{"formula": "H1 K3 O1 S4 W1", "sg": "No. 31", "case": "Se-on-S substitution (site 2 of 3), 1 in 16", "xc": "DFT-HSE06", "energy of substitution [eV]": 0.30}
{"formula": "Al1 Ga1 O3", "sg": "No. 8", "case": "Pb-on-Ga substitution (site 2 of 3), 1 in 9", "xc": "DFT-HSE06", "energy of substitution [eV]": 4.06}
{"formula": "Ga3PSb2", "sg": "Pmm2", "case": "Te substituting for Sb (site 3 of 3), 1 in 8", "xc": "r²SCAN+D3(BJ)-ATM+SOC", "remark": "doubtful: it includes the strain energy of another functional's geometry", "energy of substitution [eV]": 0.33}
{"formula": "Ba3 O9 W2", "sg": "No. 166", "case": "Ca-on-Ba substitution (site 1 of 2), 1 in 12", "xc": "DFT-HSE06", "energy of substitution [eV]": 0.44}
{"formula": "La4Ti3O12", "sg": "R-3", "case": "Bi substituting for Ti (site 2 of 2), 1 in 6", "xc": "DFT-PBEsol", "remark": "doubtful: two programs disagree under PBEsol", "energy of substitution [eV]": 8.10}
{"formula": "HfNAt", "case": "O substituting for N in a sheet, 1 in 8", "xc": "DFT-HSE06", "remark": "doubtful: it includes the strain energy of another functional's geometry", "energy of substitution [eV]": -1.47}
{"formula": "Al1 Ge1 O5 Y1", "sg": "No. 55", "case": "N-on-O substitution (next to 2 Ge), 1 in 20", "xc": "SevenNet-0+D3(BJ) (machine-learned potential)", "energy of substitution [eV]": 4.49}
{"formula": "TaSn3S8", "sg": "P2/m", "case": "Cl substituting for S (site 1 of 4), 1 in 16", "xc": "optB88-vdW", "remark": "doubtful: it includes the strain energy of another functional's geometry", "energy of substitution [eV]": -0.48}
{"formula": "Cd1 Pb2 Se1 Te2", "sg": "No. 164", "case": "As-on-Te substitution, 1 in 8", "xc": "r²SCAN-L", "remark": "doubtful: it includes the strain energy of another functional's geometry", "energy of substitution [eV]": 1.48}
{"formula": "Al6 Ir1 La1", "sg": "No. 123", "case": "Ba-on-La substitution, 1 in 4", "xc": "DFT-r2SCAN", "energy of substitution [eV]": 1.17}
{"formula": "C1 Si1 Ti2", "sg": "No. 194", "case": "Ga-on-Si substitution, 1 in 8", "xc": "DFT (LDA)", "remark": "doubtful: it includes the strain energy of another functional's geometry", "energy of substitution [eV]": 0.16}
{"formula": "Sc5 Si2 Te1", "sg": "No. 69", "case": "P-on-Te substitution, 1 in 4", "xc": "DFT-HSE06", "energy of substitution [eV]": -0.25}
{"formula": "tetragonal diiron boride", "case": "Cd-on-Fe substitution, 1 in 16", "xc": "DFT-r2SCAN", "energy of substitution [eV]": 2.80}
{"formula": "Mg1 Pt1 Sc1", "sg": "No. 157", "case": "Au-on-Pt substitution (next to 6 Mg and 3 Sc), 1 in 18", "xc": "MS0", "remark": "doubtful: it includes the strain energy of another functional's geometry", "energy of substitution [eV]": 0.67}
{"formula": "Cu3 Ni1 O6", "sg": "No. 65", "case": "Cl-on-O substitution (4-fold site), 1 in 18", "xc": "DFT-PBEsol", "remark": "doubtful", "energy of substitution [eV]": 0.95}
{"formula": "La3 Te4", "sg": "No. 220", "case": "Se-on-Te substitution, 1 in 16", "xc": "DFT-HSE06", "energy of substitution [eV]": -0.51}
{"formula": "monoclinic Ga2S3", "sg": "Cc", "case": "Be substituting for Ga (site 2 of 2), 1 in 12", "xc": "DFT-PBEsol", "energy of substitution [eV]": 0.39}
{"formula": "N4 Ti4 V1", "sg": "No. 87", "case": "Mo-on-vanadium substitution, 1 in 4", "xc": "AM05", "remark": "doubtful: it includes the strain energy of another functional's geometry", "energy of substitution [eV]": 0.73}
{"formula": "Mo1 S1 Se3 W1", "case": "Nb-on-W substitution in a sheet, 1 in 6", "xc": "DFT-PBEsol", "energy of substitution [eV]": -0.65}
{"formula": "Ag2Ga2Se3Te", "sg": "C2", "case": "P substituting for Se (site 1 of 2), 1 in 12", "xc": "PET-OMat-S (machine-learned potential)", "energy of substitution [eV]": 0.97}
{"formula": "As4 Ga1 In5 Sb2", "sg": "No. 156", "case": "Sn-on-As substitution (site 1 of 4), 1 in 12", "xc": "PET-OMat-S (machine-learned potential)", "energy of substitution [eV]": 0.97}
{"formula": "Al1 Cu1 Ir1 Mg1", "sg": "No. 216", "case": "Ru-on-Ir substitution, 1 in 8", "xc": "r²SCAN-L", "remark": "doubtful: it includes the strain energy of another functional's geometry", "energy of substitution [eV]": 0.71}
{"formula": "LaScC", "sg": "Pmmn", "case": "Y substituting for La, 1 in 12", "xc": "DFT-r2SCAN", "energy of substitution [eV]": -0.16}
{"formula": "Rh2 Sn1 Y1", "sg": "No. 123", "case": "Sb-on-Sn substitution, 1 in 8", "xc": "DFT-HSE06", "energy of substitution [eV]": 0.31}
{"formula": "V6RuCo", "sg": "Pm-3", "case": "Cu substituting for Co, 1 in 4", "xc": "DFT-PBEsol", "energy of substitution [eV]": 0.88}
{"formula": "Hf1 N4 Sr1 Zr2", "sg": "No. 160", "case": "Pb-on-Zr substitution (site 2 of 2), 1 in 8", "xc": "vdW-DF3-opt1", "remark": "doubtful: it includes the strain energy of another functional's geometry", "energy of substitution [eV]": 6.77}
{"formula": "yttrium scandate", "sg": "No. 62", "case": "La-on-Y substitution, 1 in 8", "xc": "DFT-HSE06", "energy of substitution [eV]": 0.39}
{"formula": "ordered SnS₁.₆Se₀.₄", "sg": "No. 164", "case": "As-on-S substitution (site 3 of 4), 1 in 24", "xc": "rVV10", "remark": "doubtful", "energy of substitution [eV]": 1.82}
{"formula": "Ag2 Al4 Ga1", "sg": "No. 166", "case": "Zn-on-Ag substitution, 1 in 8", "xc": "DFT-HSE06", "energy of substitution [eV]": 0.29}
{"formula": "tetragonal calcium tungstate", "case": "Sc-on-W substitution, 1 in 8", "xc": "DFT-r2SCAN", "energy of substitution [eV]": 5.00}
{"formula": "Ba1 Ge1 Si1 Zn2", "sg": "No. 107", "case": "La-on-Ba substitution, 1 in 5", "xc": "r²SCAN+D3(BJ)", "energy of substitution [eV]": -0.27}
{"formula": "C1 Mo1 N2 Nb2", "sg": "No. 156", "case": "Pb-on-Nb substitution (next to 3 C and 3 N), 1 in 8", "xc": "DFT-PBEsol", "energy of substitution [eV]": 6.51}